DFT results

compound	system	functional	remark	result
isolated Pt adatom on Rh(100)	-	r²SCAN+rVV10	this method missed its lab check on barriers; the program warned about an electronic state	hopping diffusion barrier E<sub>hop</sub> along the lowest-barrier direction 1.019 eV; E<sub>a</sub> for exchange with a surface atom 1.112 eV
bare W(110)	reaction Ru(tmm)(CO)3 → Ru(tmm)(CO)2* + CO* (Ru(tmm)(CO)3 = tricarbonyl(trimethylenemethane)ruthenium) at a full inhibitor layer of butanal (bound by butanal → C4H7O* + ½ H2; 4.0 per nm²), 1.48 nm² cell	r²SCAN+rVV10	the inhibitors move aside, over an unknown barrier	Ru–C distance between the reacting atoms in the transition state 2.43 Å; C–W distance between the reacting atoms in the transition state 2.18 Å
threefold-coordinated As with a dangling bond, bonded to one As, one Ga and one In, near the interface of Al<sub>2</sub>O<sub>3</sub> on the As-terminated In<sub>0.5</sub>Ga<sub>0.5</sub>As(001) surface	1.4 Å into the In0.5Ga0.5As from interface 2, the lower As-terminated (001) face of In0.5Ga0.5As against Al2O3, total charge 0, reaction: among the atoms of As• + HF, a step that breaks As-H and forms As-H	r2SCAN	one path at one site in one model; a more direct path may be much lower; more than one step, with one saddle converged; not checked against measurements	transition-state energy relative to the isolated neutral dangling bond and gas-phase HF 0.49 eV
Mg-substituted Pbca HfO<sub>2</sub> (antipolar orthorhombic), Mg/(all cations) = 3.12%, compensating O vacancy site fraction = 1.56%	clamped to the polar phase's (001) plane at -2% biaxial strain, in its own lowest orientation, one quasi-random Hf31MgO63 cell	PBEsol	not checked against measurements	ΔE vs. polar Pca21 film -44.4 meV per formula unit